Simulation summary

RPBE run on Zn2In2O5, sheet, on the lattice of Cd2In2O5 finished: electron affinity = 6.0 eV
PBE0@PBE run on moly disulfide (MoS2), sheet, on the lattice of MoSe2 finished: electron affinity = 4.2 eV
DFT-PBEsol run on CdSnS2, sheet (remark: doubtful) finished: electron affinity = 4.0 eV
DFT-PBE run on MgCaCl4, sheet finished: electron affinity = 2.6 eV
DFT-PBEsol run on PtSnS4, sheet finished: electron affinity = 4.8 eV
DFT (LDA) run on La2O2Sb2Se3S, sheet (remark: doubtful) finished: electron affinity = 5.0 eV
WC run on diarsenic triselenide (As2Se3), sheet, +2.4% uniaxial strain along a shortest lattice vector, other dimensions held finished: electron affinity = 4.7 eV
DFT-PBEsol run on dithallium selenide (Tl2Se), sheet finished: electron affinity = 3.3 eV
PW91 run on ordered MoSe0.5S1.5, sheet finished: electron affinity = 4.2 eV
PBE+D3(BJ) run on Bi2Te2Se, sheet, +1% biaxial strain in its plane (remark: doubtful) finished: electron affinity = 5.0 eV
HSE06@PBE run on cadmium difluoride (CdF2), sheet finished: electron affinity = 4.5 eV
DFT-PBE run on chromic iodide (CrI3), sheet finished: electron affinity = 4.5 eV
DFT (LDA) run on ordered Cd0.5Zn0.5Cl2, sheet finished: electron affinity = 4.4 eV
MS2 run on zirconium disulphide (ZrS2), sheet, on the lattice of TiS2 finished: electron affinity = 5.6 eV
DFT-PBE run on Zr3S2Se4, sheet finished: electron affinity = 5.1 eV
DFT (LDA) run on InTe, sheet finished: electron affinity = 3.9 eV
HSEsol run on ordered W0.5Mo0.5Te2, sheet finished: electron affinity = 3.6 eV
DFT-PBE run on PdPtSe2S2, sheet finished: electron affinity = 4.2 eV
DFT-PBEsol run on TiSn2S6, sheet, +2.25% biaxial strain in its plane finished: electron affinity = 6.0 eV
LAK run on ordered MoS0.5Se1.5, sheet, +1.5% uniaxial strain along a shortest lattice vector (remark: doubtful) finished: electron affinity = 3.7 eV
DFT-PBEsol run on PtTe2, sheet finished: electron affinity = 4.1 eV
DFT-PBE run on Sn2NBr, sheet, +1.6% uniaxial strain in its plane, at right angles to a shortest lattice vector, other dimensions held finished: electron affinity = 4.7 eV
DFT-PBE run on ordered AlSe0.5S0.5, sheet finished: electron affinity = 4.0 eV
RPBE run on MoW2S4Se2, sheet, +2% biaxial strain in its plane (remark: doubtful) finished: electron affinity = 4.3 eV
PW91 run on SnZnSSe, sheet, -1% uniaxial strain in its plane, at right angles to a shortest lattice vector (remark: doubtful) finished: electron affinity = 4.7 eV
DFT (LDA) run on BiSbTe3, sheet finished: electron affinity = 4.6 eV
DFT-PBE run on molybdenum(IV) telluride (MoTe2), sheet, +3% biaxial strain in its plane finished: electron affinity = 4.2 eV
revPBE run on BiSb5Te9, sheet, +2% uniaxial strain in its plane, at right angles to a shortest lattice vector finished: electron affinity = 4.4 eV
DFT-r2SCAN run on Bi2Se2Te, sheet finished: electron affinity = 4.8 eV
HSE06@PBE run on CdZnF4, sheet finished: electron affinity = 4.4 eV
DFT (LDA) run on SnZrS4, sheet, +0.8% uniaxial strain in its plane, at right angles to a shortest lattice vector finished: electron affinity = 6.6 eV
DFT (LDA) run on germanium(II) sulfide (GeS), sheet (remark: doubtful: it relaxed to a cell whose proportions differ from the given one's by over 8%) finished: electron affinity = 3.5 eV